Calculated properties

Q: What does G0W0@ωB97X-D3(BJ)//ωB97X-D3(BJ) give for gaseous B(CH2Ph)Cl2 (name: (benzyl)dichloroborane) (remark: not checked against measurements)?
A: The binding energy of occupied level 17 (counted from the highest, with levels of like energy grouped) is 22.2 eV, the binding energy of occupied level 18 (counted from the highest, with levels of like energy grouped) is 23.6 eV, the binding energy of occupied level 19 (counted from the highest, with levels of like energy grouped) is 24.4 eV, the binding energy of occupied level 20 (counted from the highest, with levels of like energy grouped) is 25.3 eV, the binding energy of occupied level 21 (counted from the highest, with levels of like energy grouped) is 26.3 eV and the binding energy of occupied level 22 (counted from the highest, with levels of like energy grouped) is 26.6 eV.